Simulation summary

Q: What does rev-vdW-DF2 give for the reaction CHOH* → CH* + OH* on Al/Cu-terminated θ-CuAl2(101) (remark: not checked against measurements)?
A: The reaction energy (each species adsorbed separately) is -1.36 eV.

Task: estimate the r²SCAN+rVV10//rev-vdW-DF2 result for the reaction SiCl2F* → SiClF* + Cl* on Si-terminated Mo5Si3(110) (remark: not checked against measurements).
Answer: reaction energy (each species adsorbed separately) -0.74 eV

Task: estimate the r²SCAN+rVV10//rev-vdW-DF2 result for CH2(ad) → CH(ad) + H(ad) on Al/Rh-terminated RhAl(110) precovered with Al(CH3) at 5.9 × 10¹⁴ cm⁻² (1.01 nm² cell) (remark: not checked against measurements; an adsorbed state may be short-lived).
Answer: reaction energy (each species adsorbed separately) 0.60 eV

Task: estimate the r²SCAN+rVV10//rev-vdW-DF2 result for the elementary step CH3CHNCH3* → CH3CNCH3* + H* on the Al/Cu-terminated η2-CuAl(001) surface, with cell axes ordered b < c < a (remark: not checked against measurements).
Answer: reaction energy (each species adsorbed separately) 0.10 eV

Task: estimate the optB88-vdW//rev-vdW-DF2 result for the reaction acac* → CH3CCHC(CH3)O* + O* on Co/Si-terminated CoSi2(110) (acac: acetylacetonate) (remark: not checked against measurements).
Answer: reaction energy (each species adsorbed separately) -1.24 eV

Task: estimate the rev-vdW-DF2//r²SCAN+rVV10 result for the etch step COF2(g) → COF (on 1 As) + F (on 1 In) (COF2 breaking its C-F bond) on bare In0.5Ga0.5As(110) (1.46 nm² cell) (remark: not checked against measurements; the alloy is an ordered stand-in).
Answer: reaction energy (from the separated reactants to the product) -0.80 eV

Q: What does optB88-vdW//rev-vdW-DF2 give for the elementary step RuH2(PF3)4* + H* → RuH(PF3)4* + H2* on Al/Ru-terminated RuAl(110) (remark: this method puts whole depositions too far uphill; a pose with a barely broken bond is lower)?
A: The reaction energy (each species adsorbed separately) is -1.38 eV.

Task: estimate the HSE06-D3(BJ)//r²SCAN+rVV10 result for the etch step (*N)2SiF2 + HCl(g) → (*N)SiClF2 + *NH (HCl breaking the Si-N back bond; once the site has reacted with 1 HF; the site also has a dative bond to *NH2) on β-Si3N4(0001) with 6.0 F and 6.0 NH per nm² (1.50 nm² cell) (remark: not checked against measurements; other bonds change too).
Answer: reaction energy (from the separated reactants to the product) -0.94 eV and reaction energy (from the separated reactants to the product, at the best site found) -1.00 eV

Q: What does RPBE//r²SCAN+rVV10 give for the etch step F2(g) → 2 F (each on 1 Ga) (F2 breaking its F-F bond) on bare GaN(10-10) (0.99 nm² cell) (remark: not checked against measurements)?
A: The reaction energy (from the separated reactants to the product) is -4.85 eV.

Q: What does HSE06-D3(BJ)//r²SCAN+rVV10 give for the etch step (*Ge)SiH3 → *GeH + SiH2(g) (SiH2 leaving) on (111)-oriented germanium in which every top surface atom carries one H atom (1.25 nm² cell) (remark: r2SCAN+rVV10 missed its lab check on desorption)?
A: The reaction energy (to the separated products) is 3.17 eV.

Q: What does HSE06-D3(BJ)//r²SCAN+rVV10 with a CCSD(T) cluster correction give for the etch step (*Si)GeH3 → *SiH + GeH2(g) (GeH2 leaving; once the site has reacted with 2 H2) on (100) surface of Si0.5Ge0.5 in the 2×1 reconstruction with one H at each end of every dimer (at the Ge that starts bonded to H at 1.53, H at 1.53, H at 1.54 and Si at 2.40 Å, whose 1.53 Å bond breaks, whose 2.40 Å bond breaks, 1.22 nm² cell) (remark: r2SCAN+rVV10 missed its lab check on desorption; may include the relief of strain in an etched pit; one random arrangement of the alloy)?
A: The reaction energy (to the separated products) is 1.91 eV.

Q: What does r²SCAN+rVV10//rev-vdW-DF2 give for Al(iPr-amd)(C2H5)* → Al(C2H5)* + iPr-amd* on Al-terminated NiAl(100) (iPr-amd: N,N'-diisopropylacetamidinate) (remark: this method puts whole depositions too far uphill)?
A: The reaction energy (each species adsorbed separately) is -0.42 eV.

Task: estimate the RPBE//rev-vdW-DF2 result for the reaction Hf(N(CH3)2)(NH2)(Cp)* → Hf(N(CH3)2)Cp(NH)* + H* on Hf/N-terminated HfN(100) (remark: this method puts whole depositions too far uphill).
Answer: reaction energy (each species adsorbed separately) -0.66 eV

Q: What does HSE06-D3(BJ)//r²SCAN+rVV10 give for the etch step (*Sb)2(*SbH)GaCl → the surface without it + GaCl(g) (GaCl leaving; once the site has reacted with 1 HCl) on bare GaSb(110) (1.58 nm² cell) (remark: not checked against measurements)?
A: The reaction energy (to the separated products) is 2.38 eV and the desorption energy of the gaseous product is 1.18 eV.

Task: estimate the RPBE//r²SCAN+rVV10 result for the etch step *NH2 + *NH → *N + NH3(g) (NH3 forming from NH2 and a neighbouring NH; once the site has reacted with 3 HCl) on (100)-oriented TiN with a clean surface (1.16 nm² cell) (remark: not checked against measurements; other bonds change too; the initial surface may have a lower form; the reference surface relaxed to a lower form).
Answer: reaction energy (to the separated products) -0.50 eV

Task: estimate the RPBE//rev-vdW-DF2 result for the reaction Al(N(CH3)2)(CH3)2* → Al(N(CH3)2)(CH3)* + CH3* on Al-terminated D023-ZrAl3(110) (remark: this method puts whole depositions too far uphill).
Answer: reaction energy (each species adsorbed separately) -0.26 eV

Q: What does HSE06-D3(BJ)//r²SCAN+rVV10 with a CCSD(T) cluster correction give for the etch step (*O)2(*S)SiF + HF(g) + NH3(g) → (*O)2SiF2 + *SH + NH3(g) (HF breaking the Si-S back bond, with NH3 as the proton's relay; S in place of one of the site's O neighbours) on α-cristobalite SiO2(101) slab terminated by 4.9 single Si–OH groups per nm² of surface (1.63 nm² cell) (remark: not checked against measurements)?
A: The reaction energy (from the separated reactants to the separated products) is -0.13 eV, the reaction energy (from the separated reactants to the adsorbed products, before desorption) is -0.84 eV and the desorption energy of the gaseous product is 0.72 eV.

Task: estimate the r²SCAN+rVV10 result for the reaction Et* + H* → C2H6 (ligand's removal by adsorbed hydrogen; following C2H6 → Et* + H*) on bare W(110) (1.13 nm² cell) (remark: not checked against measurements).
Answer: reaction energy (to the separated products) 1.36 eV, reaction energy (to the adsorbed products, before desorption) 1.04 eV and desorption energy of the gaseous product 0.32 eV

Task: estimate the optB88-vdW//rev-vdW-DF2 result for the reaction CH3C(O)CHCCH2* → CH3C(O)CHCCH* + H* on Sc/Si-terminated ScSi(010) (axes c < a < b) (remark: not checked against measurements).
Answer: reaction energy (each species adsorbed separately) -0.01 eV

Task: estimate the rev-vdW-DF2 on r²SCAN+rVV10 geometries result for the reaction Si-Si + HCl → Si-Cl + H-Si of one molecule with one Si-Si bond in hydrogenated amorphous Si network (H12Si108) in which 10% of the atoms are H (lowest found in a search over such bonds) (remark: the same calculation in r2SCAN+rVV10 missed its lab check on reaction energies; a learned potential made the glass; some cells of the glass have a lower form).
Answer: reaction energy (from the free gas and the empty glass, negative if favourable) -1.64 eV

Q: What does optB88-vdW//rev-vdW-DF2 give for the elementary step Rh(acac)2* + H* → Rh(acac)* + acacH* over Rh(100) (Hacac: acetylacetone (enol), acac: acetylacetonate) (remark: this method puts whole depositions too far uphill)?
A: The reaction energy (each species adsorbed separately) is -0.09 eV.

Q: What does RPBE//rev-vdW-DF2 give for the decomposition of SiHI* into SiI* and H* over the Mo/Si-terminated (110) facet of MoSi2 in its tetragonal phase (remark: not checked against measurements)?
A: The reaction energy (each species adsorbed separately) is -0.13 eV.

Task: estimate the r²SCAN+rVV10//rev-vdW-DF2 result for the reaction CHOH* → CH* + OH* on Ir(111) precovered with 5.8 CH3C per nm² (1.03 nm² cell) (remark: not checked against measurements).
Answer: reaction energy (each species adsorbed separately) -0.34 eV

Task: estimate the rev-vdW-DF2 result for SiH4* → SiH3* + H*, Co/Si-terminated CoSi(100), 3.2 Me-amd nm⁻² precoverage (1.56 nm² cell, Me-amd: N,N'-dimethylacetamidinate) (remark: not checked against measurements; it may split as it lands; the layer rearranges into a lower form than its reference; the layer has a lower arrangement that the search missed).
Answer: reaction energy (each species adsorbed separately) -0.27 eV

Task: estimate the optB88-vdW//rev-vdW-DF2 result for scission of surface-bound Mo(CH3)F5 into surface-bound MoF5 and CH3 on Mo(111) (remark: this method puts whole depositions too far uphill).
Answer: reaction energy (each species adsorbed separately) -0.88 eV

Task: estimate the rev-vdW-DF2 on r²SCAN+rVV10 geometries result for the reaction Si-N + HBr → Si-Br + H-N of one molecule with one Si-N bond in amorphous SiBCN with 8 at.% H (Si28B24N54C8H10 model) (at one 1.66 Å bond picked as typical, with the attacked Si bonded to 3 N and 1 C, and the leaving N to 1 B and 1 Si at an angle of 144° to the bond) (remark: the same calculation in r2SCAN+rVV10 missed its lab check on reaction energies; the glass is a bond-switching model; other bonds change too; this glass's gap and easiest reactions may be those of defects; the molecule splits at another bond first; the attacked bond doesn't fully break).
Answer: reaction energy (from the free gas and the empty glass, negative if favourable) 2.33 eV

Q: What does r²SCAN+rVV10//rev-vdW-DF2 give for the reaction Ti(N(CH3)2)2Cl2* + H* → Ti(N(CH3)2)Cl2* + HN(CH3)2* on Si-terminated C49-TiSi2(021) (axes a < c < b) (remark: this method puts whole depositions too far uphill)?
A: The reaction energy (each species adsorbed separately) is 0.21 eV.

Q: What does HSE06-D3(BJ)//r²SCAN+rVV10 give for the etch step *OH + *OH → *O + H2O(g) (H2O forming from OH and a neighbouring OH; once the site has reacted with 2 HF) on bare hexagonal La2O3(0001) (1.20 nm² cell) (remark: not checked against measurements; other bonds change too; the initial surface may have a lower form)?
A: The reaction energy (to the separated products) is 1.28 eV and the reaction energy (to the adsorbed products, before desorption) is 0.50 eV.

Task: estimate the r²SCAN on r²SCAN+rVV10 geometries result for the reaction La-O + HCl → La-Cl + H-O of one molecule with one La-O bond in La2Si2O7 with an amorphous structure (lowest found in a search over such bonds) (remark: the same calculation in r2SCAN+rVV10 missed its lab check on reaction energies; a learned potential made the glass; the search is unsure in glasses with a metal; the attacked bond doesn't fully break).
Answer: reaction energy (from the free gas and the empty glass, negative if favourable) -1.58 eV

Task: estimate the optB88-vdW//rev-vdW-DF2 result for SiHOC(CH3)(CHC(CH3)(O))* → SiOC(CH3)(CHC(CH3)(O))* + H* on Ru(10-11) (remark: not checked against measurements).
Answer: reaction energy (each species adsorbed separately) -0.61 eV

Task: estimate the r²SCAN+rVV10 result for the reaction Si-C + HBr → Si-Br + H-C of one molecule with one Si-C bond in amorphous SiOC (9 at.% C, no H, modeled as Si42C10O64) (at one 1.89 Å bond picked as typical, with the attacked Si bonded to 3 O and 1 C, and the leaving C to 4 Si at angles of 107°, 114° and 117° to the bond) (remark: this method missed its lab check on reaction energies; the glass is a bond-switching model; the molecule splits at another bond first).
Answer: reaction energy (from the free gas and the empty glass, negative if favourable) 2.31 eV

Q: What does optB88-vdW//rev-vdW-DF2 give for acetylacetonate release AlH2(acac)* → AlH2* + acac* on platinum (111) (acac: acetylacetonate) (remark: this method puts whole depositions too far uphill; a bond is so stretched that an adsorbate may be little more than its pieces)?
A: The reaction energy (each species adsorbed separately) is -0.82 eV.